## the reaction RuOF* → RuO* + F* on Ru(0001) precovered with 5.9 N per nm², 1.02 nm² cell
harmonic transition-state theory on RPBE//rev-vdW-DF2 results
remark: the barrier may be too high, as the path starts above the reactants' lowest state
200 °C forward rate constant, log10(k/s⁻¹): -1.5
300 °C forward rate constant, log10(k/s⁻¹): 0.9
400 °C forward rate constant, log10(k/s⁻¹): 2.5
lg(k_rev/s⁻¹) at 300 °C, site-normalised, unit coverages: -1.2

## gas-phase ion-pair formation e⁻ + BCl3(NMe3) → BCl3⁻ + NMe3⁺ + e⁻
r2SCAN-D4//ωB97X-D3(BJ) results
remark: not checked against measurements
thermochemical threshold E_th(0 K): 8.03 eV

## reaction TiHCpCl2* → TiCpCl2* + H* on Al-terminated γ-TiAl(110)
harmonic transition-state theory on RPBE//rev-vdW-DF2 results
remark: may include the slab's own magnetism; no saddle was found on the path
200 °C forward rate constant, log10(k/s⁻¹): 12.9
300 °C forward rate constant, log10(k/s⁻¹): 13.0
400 °C forward rate constant, log10(k/s⁻¹): 13.1
lg(k_rev/s⁻¹) at 300 °C, site-normalised, unit coverages: 10.9

## a 3-atom Ru cluster on a free monolayer of MoS2, with one top S in 16 missing, unreacted with the surface
PBEsol results
remark: the same calculation in r2SCAN+rVV10 missed its lab check
energy of the heaped or upright form less the flat-lying form: 1.47 eV

## a-Si3N4 with 4.3 NH2/nm² and 4.3 NH/nm², tetrakis(dimethylamido)hafnium adsorbed on a full inhibitor layer of hexafluoroacetylacetone (enol) (bound by Hhfac + NH2* → C5HO2F6* + NH3; 1.7 per nm²), in-plane cell area 1.16 nm², pressure of the gas 10 Pa
transition-state theory on r2SCAN+rVV10 results
remark: not checked against measurements; one patch of a glass that a learned potential made; the slab has a lower form; with estimated vibrations
lg θ_eq for molecular adsorption at 250 °C, with no reactions considered: -8.8

## a-SiO2 (4.1 OH/nm²), reaction O-[C5H13O2Si]* + Hf(NEtMe)4 → O-Hf(NEtMe)3* + [C5H13O2Si]NEtMe (Hf(NEtMe)4 = tetrakis(ethylmethylamido)hafnium) at a full inhibitor layer of trimethoxy(propyl)silane (bound by Si(nPr)(OMe)3 + H* → SiC5H13O2* + CH4O; 2.8 per nm²), less one molecule per cell,, in-plane cell area 1.45 nm², pressure of the gas 10 Pa
transition-state theory on HSE06-D3(BJ)//r2SCAN+rVV10 results
remark: not checked against measurements; crowded by its periodic images; one patch of a glass that a learned potential made; the slab has a lower form; with estimated vibrations
log10 of the site-normalized net reaction rate in s⁻¹ at 150 °C, with competing channels neglected: -26.3
log10 of the site-normalized net reaction rate in s⁻¹ at 250 °C, with competing channels neglected: -22.8
log10 of the site-normalized net reaction rate in s⁻¹ at 350 °C, with competing channels neglected: -20.4

## Hf [P63/mmc], H trapped at a vacancy, vacancies in equilibrium, under 1 bar of H2, if no compound forms
RPBE on rescaled r2SCAN geometries results
remark: not checked against measurements
log₁₀ solubility of H (H/host atomic ratio) at 100 °C: -24.7
log₁₀ solubility of H (H/host atomic ratio) at 400 °C: -14.9
log₁₀ solubility of H (H/host atomic ratio) at 800 °C: -10.3

## AlN (wurtzite), Mg content 16.7% and Ta content 8.33% of cation sites, (0001) growth plane, +3% biaxial strain, disorder represented by a single quasi-random Al36Mg8Ta4N48 supercell
PBEsol results
remark: not checked against measurements
κ_⊥ (static, perpendicular to c, fixed strain): 9.63
static dielectric constant along c at fixed strain: 12.73

## clean Cu(100), ordered monolayer of the amine C4H11N (R-NH2 → RNH2*, R = butyl)
BEEF-vdW on rev-vdW-DF2 geometries results
remark: this kind of calculation missed its lab check; at one density or more, not every molecule is bonded to the surface
grafting density giving the lowest per-molecule energy (of 3.94, 4.51 and 5.26): 4.51 molecules/nm²

## Si(100)-(2×1) with two H per dimer, one on each dimer atom, reaction Si-H* + Hf(MeCp)2Me2 → Si-Me* + HfH(MeCp)2Me (Hf(MeCp)2Me2 = dimethylbis(methylcyclopentadienyl)hafnium), in-plane cell area 1.18 nm², pressure of the gas 10 Pa
transition-state theory on ωB97M-V//r2SCAN+rVV10 results
remark: r2SCAN+rVV10 missed its lab check on sticking probabilities; crowded by its periodic images; with estimated vibrations
log10 of the site-normalized net reaction rate in s⁻¹ at 150 °C, with competing channels neglected: -9.6
log10 of the site-normalized net reaction rate in s⁻¹ at 250 °C, with competing channels neglected: -8.2
log10 of the site-normalized net reaction rate in s⁻¹ at 350 °C, with competing channels neglected: -7.2
log10 of the site-normalized net reaction rate in s⁻¹ at 450 °C, with competing channels neglected: -6.5

## loss of one H atom from adsorbed CNH2 to the Ir(111) surface, leaving CNH* and H*
rev-vdW-DF2 results
N-H bond length in the transition state (breaking bond): 1.42 Å
magnitude of the imaginary frequency at the transition state in the rigid-slab approximation: 1482 cm⁻¹
net Bader charge on the adsorbate in the activated complex: -0.25 e
zero-point energy correction to the forward activation energy: -0.18 eV

## the asymmetric 93° grain boundary (-1 -1 0)/(4 0 1) in C49 ZrSi2
r2SCAN results
radius of the largest sphere containing no nuclei: 2.26 Å

## monoclinic (P21/c) ZrO2 with Ti on 12.5% of the cation sites, clamped to the polar phase's (001) plane at -2% biaxial strain, in its own lowest orientation, one quasi-random Zr28Ti4O64 cell
PBEsol results
remark: not checked against measurements
min(a_pc, b_pc, c_pc): 4.907 Å
intermediate edge length of the pseudocubic cell: 5.136 Å
longest edge of the pseudocubic cell: 5.328 Å

## GaMe3 adsorbed on TiN(111), with a full layer of O in the places of the next N, and H on one O in three, molecularly adsorbed at 1.08 per nm²
vdW-DF2 results
remark: not checked against measurements; an idealized termination
adsorption energy E_ads (negative = exothermic): -0.82 eV

## a-TiO2 (4.1 OH/nm²), reaction butanal → C4H7O* + H* (as an enolate), simulation cell cross-section 1.46 nm²
ωB97M-V//r2SCAN+rVV10 results
remark: not checked against measurements; one patch of a glass that a learned potential made
energy change from isolated reactants to adsorbed products, surface annealed: -0.54 eV

## the gas-phase dissociative ionization e⁻ + RhMeCl2 → RhMeCl + Cl⁺ + 2 e⁻
PBE0-D3(BJ)//ωB97X-D3(BJ) results
remark: not checked against measurements; a ground state's spin is unsure
thermochemical threshold E_th(0 K): 16.01 eV

## amorphous InZnO_x (In/Zn = 1/3), Zn atom (neighbours O at 1.94, 1.99, 2.01 and 2.09 Å; H at 2.18 Å; nearest metal Zn at 2.69 Å; 2.18 Å from the defect) at interstitial H (charge 0; as H on metal; nearest metals Zn at 1.9 Å, Zn at 2.2 Å, Zn at 2.7 Å, Zn at 2.7 Å and Zn at 2.9 Å)
LAK on r2SCAN geometries results
remark: a learned potential made the glass; the isotropic part lacks core polarization; this form is never the stable one in HSE06
Fermi contact term a_iso for ⁶⁷Zn: -24.7 MHz
smallest-magnitude principal value of the ⁶⁷Zn hyperfine tensor: -22.2 MHz
⁶⁷Zn hyperfine coupling A_yy (intermediate-magnitude principal value): -24.4 MHz
principal value of A(⁶⁷Zn) with the largest magnitude: -27.4 MHz

## O-deficient monoclinic Hf0.25Zr0.75O2 (P21/c) with 3.12% of O sites vacant and uncompensated, fully relaxed, single Zr24Hf8O62 SQS
HSE06 on r2SCAN+rVV10 geometries results
remark: not checked against measurements
energy referenced to the polar Pca21 structure: -56.9 meV per formula unit

## In-Ga-Zn oxide (amorphous, 1:1:2 metal atomic ratio), H atom (of a hydroxyl; nearest O at 0.986 and 1.75 Å; its O has Zn at 1.97 Å (which has 4 O), In at 2.13 Å (6 O)) at interstitial H (charge +1; as a hydroxyl; nearest metals Zn at 2.6 Å, In at 2.6 Å, In at 2.8 Å, Zn at 2.8 Å and Ga at 3.0 Å)
HSE06 on r2SCAN geometries results
remark: such values missed their lab check, which had only other elements; a learned potential made the glass
²H quadrupole coupling C_Q (eQV_zz/h): 0.226 MHz
quadrupole asymmetry parameter η: 0.11

## FSG dielectric (SiOF) with [F] = 7 at.% (Si36F8O68), reaction Si-F + H2 → Si-H + HF of one molecule with one Si-F bond, for one typical Si–F bond of length 1.59 Å, with Si bound to 1 F and 3 O and the departing F bound to 1 Si
transition-state theory on r2SCAN+rVV10 results
remark: not checked against measurements; the glass is a bond-switching model; no tunnelling or back reaction
log₁₀(k_0/s⁻¹) at 900 °C, with the zero-point term absorbed into the prefactor k_0: 9.5

## the gas-phase dissociation TiCl3(O2CH)⁻ → TiCl3 + O2CH⁻
ωB97M-V//ωB97X-D3(BJ) results
remark: not checked against measurements
E_diss at 0 K: 3.40 eV

## In-Ga-Zn oxide (amorphous, 3:2:1 metal atomic ratio), O atom (bonded to 1 In, 2 Ga and 1 Zn; 2.84 Å from the defect) at an O vacancy holding two H (charge +2; as one H on metal and a hydroxyl; the missing O was bonded to 2 In, 1 Ga and 1 Zn; nearest metals Ga at 1.9 Å, Zn at 2.4 Å, In at 2.7 Å, In at 3.0 Å and In at 3.7 Å)
HSE06 on r2SCAN geometries results
remark: such values missed their lab check; a learned potential made the glass
¹⁷O NMR quadrupolar coupling parameter C_Q: 1.21 MHz

## single Ag adatom on a WSe2 monolayer
PBEsol results
remark: the same calculation in r2SCAN+rVV10 missed its lab check on metal adatoms
E_ad, free-atom reference (negative for exothermic adsorption): -0.694 eV

## La-substituted m-phase HfO2 (P21/c) with a La cation fraction of 6.25% and a compensating O-vacancy fraction of 1.56%, -2% biaxial strain relative to the polar phase's (001) plane, lowest-energy orientation for this phase, one Hf30La2O63 SQS cell
r2SCAN+rVV10 results
remark: not checked against measurements
min(a_pc, b_pc, c_pc): 4.943 Å
intermediate edge length of the pseudocubic cell: 5.158 Å
longest edge of the pseudocubic cell: 5.341 Å

## a-Al2O3 (7.2 OH/nm²), bis(ethylcyclopentadienyl)ruthenium adsorbed on a full inhibitor layer of bis(dimethylamino)dimethylsilane (bound by SiMe2(NMe2)2 + H* → SiC4H12N* + C2H7N; 1.8 per nm²), in-plane cell area 1.11 nm², pressure of the gas 10 Pa
transition-state theory on r2SCAN+rVV10 results
remark: not checked against measurements; one patch of a glass that a learned potential made; the slab has a lower form; with estimated vibrations
lg θ_eq for molecular adsorption at 250 °C, with no reactions considered: -8.4

## the gas-phase reaction P(SiMe3)3 → P(SiMe3)2 + SiMe3
r2SCAN-D4//PBE0-D3(BJ) results
bond dissociation enthalpy (BDE) at 298 K: 309.3 kJ/mol

## interstitial Ge in amorphous W2N, geometry-optimized from the largest cavities, site average
PBEsol on r2SCAN geometries results
remark: the same calculation in r2SCAN missed its lab check; a learned potential made the glass; the glass settled further at some sites; single hops understate the barrier to diffusion
smallest single-jump activation barrier: 1.92 eV
formation energy of the saddle-point configuration of the lowest-barrier hop, with μ_Ge = E(bulk Ge): 2.19 eV

## cubic MgO [Fm-3m, cubic], recoiling O atom, single 20.6 eV recoil event in a 184-atom cell at 0 K, 6-fold Mg coordination, launched ~3° from [110] and 44° from the vector to a bonded neighbour, initial line of flight passing 0.2 Å from the O atom 3.0 Å ahead
r2SCAN molecular dynamics results
primary knock-on atom (PKA) kinetic energy E_k at a simulation time of 2.87 fs: 19.25 eV
primary knock-on atom (PKA) kinetic energy E_k at a simulation time of 3.61 fs: 18.43 eV
primary knock-on atom (PKA) kinetic energy E_k at a simulation time of 5.95 fs: 14.70 eV
primary knock-on atom (PKA) kinetic energy E_k at a simulation time of 8.65 fs: 9.82 eV
primary knock-on atom (PKA) kinetic energy E_k at a simulation time of 13.38 fs: 4.83 eV
primary knock-on atom (PKA) kinetic energy E_k at a simulation time of 18.23 fs: 2.79 eV

## Si(110) with hydrogen termination, neutral Sn atom on Si's site, slab area 1.25 nm² per cell
r2SCAN+rVV10 results
remark: its k-points omit Γ, so the gap may be too wide
highest occupied level of the slab (with Sn in the third atomic layer, relative to vacuum): -5.00 eV
lowest unoccupied level of the slab (with Sn in the third atomic layer, relative to vacuum): -3.52 eV
highest occupied level of the slab (with Sn in the fourth atomic layer, relative to vacuum): -4.99 eV
lowest unoccupied level of the slab (with Sn in the fourth atomic layer, relative to vacuum): -3.51 eV

## a free-standing (110) film of 8 cation layers cut from monoclinic (P21/c) HfO2, with 3 NH3 taken up on each face per 38 Å² cell
r2SCAN+rVV10 results
remark: not checked against measurements; some molecules are loosely bound and turn easily; sensitive to the arrangement of H; the k-mesh can miss a band edge
mean electron affinity χ of the two faces, referenced to the bulk conduction band minimum: 0.94 eV

## fluorinated monoclinic ZrO2(-111), with 18.0 F per nm², ligand transfer F* + HI → I* + HF, which hands I to a top Zr atom (originally bonded to 5 F and 3 O), 1.33 nm² cell
transition-state theory on HSE06-D3(BJ)//r2SCAN+rVV10 results
remark: r2SCAN+rVV10 missed its lab check on barriers; a lower path may exist; the starting site has a lower form; the surface is metastable, as it has a lower form
log10 of the rate per empty site in s⁻¹ for gas-phase reactant at 1 Torr crossing the barrier at 150 °C: -4.1
log10 of the rate per empty site in s⁻¹ for gas-phase reactant at 1 Torr crossing the barrier at 250 °C: -2.8
log10 of the rate per empty site in s⁻¹ for gas-phase reactant at 1 Torr crossing the barrier at 350 °C: -1.9
base-10 logarithm of the forward rate constant in s⁻¹ at 150 °C, with the adsorbed state as the initial state: 0.6
base-10 logarithm of the forward rate constant in s⁻¹ at 250 °C, with the adsorbed state as the initial state: 2.8
base-10 logarithm of the forward rate constant in s⁻¹ at 350 °C, with the adsorbed state as the initial state: 4.3

## gaseous Pd(hfac)2, name: bis(hexafluoroacetylacetonato)palladium
B2GP-PLYP-D3(BJ)//ωB97X-D3(BJ) results
remark: not checked against measurements
ionization energy without geometry relaxation: 9.96 eV
adiabatic ionization energy (AIE): 9.60 eV
VEA: 1.86 eV
adiabatic electron affinity: 2.80 eV
VDE of the anion: 4.15 eV